DFT results

Nb5WMo6 (space group Immm) by DFT-r2SCAN → colour parameter L* 79, redness (a*) 3, colour coordinate b* -3, chroma (C*_ab) 4
GaPuCl5 (space group No. 15) by r2SCAN+rVV10 → cell volume per atom 30.3 Å3/atom